Within PBE+D3(BJ), a substitutional As impurity at the S site (site 3 of 3) in ordered SnS1.5Se0.5 (P3m1, No. 156) (1 in 12) is found to have a calculated widest gap near the Fermi level of 0.213 eV and a calculated gap between filled and empty levels of 0.000 eV.

A neutral O vacancy in YAuO2 (P63/mmc) (under -1.5% of biaxial strain in the (0001) plane, 32-atom cell) was studied in DFT-PBE, where its calculated widest gap near the Fermi level equals 2.593 eV and its calculated gap between filled and empty levels equals 2.593 eV.

A neutral Si-on-Ge antisite defect (site 3 of 8) in Ge2Si (P3m1, No. 156) (36-atom cell) was studied in PBE0@PBE, where its calculated widest gap near the Fermi level equals 1.648 eV and its calculated gap between filled and empty levels equals 1.648 eV.

Within revPBE+D3, BiSb3S3Te3 (Cm, No. 8) is found to have a calculated widest gap near the Fermi level of 0.361 eV and a calculated gap between filled and empty levels of 0.361 eV.

Experiment gives AlN (F-43m) a band gap of 5.4 eV (zincblende, 298 K). Within PBE+D3(BJ), cubic AlN (F-43m, No. 216) is found to have a calculated widest gap near the Fermi level of 3.300 eV and a calculated gap between filled and empty levels of 3.300 eV.

Bi substituting for Hg (site 1 of 3) in Cd3Hg3STe5 (Cm) (1 in 9) was studied in RPBE, where its calculated widest gap near the Fermi level equals 0.575 eV and its calculated gap between filled and empty levels equals 0.000 eV.

Within SCAN, SnSi5C6 (P3m1, No. 156) is found to have a calculated widest gap near the Fermi level of 1.046 eV and a calculated gap between filled and empty levels of 1.046 eV.

A substitutional Zr impurity at the Hf site (site 4 of 5) in HfSSe (P3m1, No. 156) (1 in 15) was studied in HSE06@PBE, where its calculated widest gap near the Fermi level equals 0.901 eV and its calculated gap between filled and empty levels equals 0.901 eV.

Measurements on undoped GaLiTe2 (chalcopyrite, I-42d) find a band gap of 2.31 eV. A substitutional Al impurity at the Ga site in chalcopyrite GaLiTe2 (1 in 10) was studied in PBE0@PBE, where its calculated widest gap near the Fermi level equals 3.117 eV and its calculated gap between filled and empty levels equals 3.117 eV.

A neutral Li-on-Zn antisite (10-fold site) in Li2Zn2PAs (R3m) (under +1.2% of biaxial strain in the (0001) plane ({111} on the underlying cubic axes), 24-atom cell) was studied in DFT-HSE06, where its calculated widest gap near the Fermi level equals 1.652 eV and its calculated gap between filled and empty levels equals 0.000 eV.

A neutral Ge-on-Si antisite defect (site 7 of 7) in ordered Si0.875Ge0.125 (Cm, No. 8) (32-atom cell) was studied in optB88-vdW, where its calculated widest gap near the Fermi level equals 0.417 eV and its calculated gap between filled and empty levels equals 0.417 eV.

Within GFN1-xTB (tight binding), W2S3Se (P-3m1) is found to have a calculated widest gap near the Fermi level of 1.221 eV and a calculated gap between filled and empty levels of 1.221 eV.

Experiment gives undoped ZnS (4H, P63mc) a band gap of 3.85 eV. Within DFT-PBE, a substitutional Ga impurity at the Zn site (site 1 of 2) in 4H-ZnS (1 in 16) (remark: doubtful: the moment doesn't fit the electron count, so bands are partly filled on this k-mesh) is found to have a calculated widest gap near the Fermi level of 1.846 eV and a calculated gap between filled and empty levels of 0.000 eV.

A neutral Sc vacancy (site 2 of 3) in Sc3AlN4 (C2/m) (48-atom cell) was studied in DFT-r2SCAN, where its calculated widest gap near the Fermi level equals 1.086 eV and its calculated gap between filled and empty levels equals 0.000 eV.

Within DFT (LDA), Cl substituting for O (site 4 of 4) in Ge3SiO8 (P2/m) (12.5% Cl) is found to have a calculated widest gap near the Fermi level of 0.203 eV and a calculated gap between filled and empty levels of 0.000 eV.

When Y2O3 (Ia-3) is measured, the band gap is 5.6 eV (approximate). Within HSE06@PBE, Y2O3 (R-3c) is found to have a calculated widest gap near the Fermi level of 6.157 eV and a calculated gap between filled and empty levels of 6.157 eV.